Calculated properties

Task: estimate the TM result for chloromagnesite (anhydrous magnesium chloride).
Answer: calculated minimum direct band gap 5.846 eV
Experimentally, MgCl2 (R-3m) has a band gap of 9.2 eV.